Simulation summary

Compound	Symmetry	System	Theory	Specific surface energy [J/m2]
VSe5	P-1, No. 2	(010) face	r2SCAN+rVV10	0.16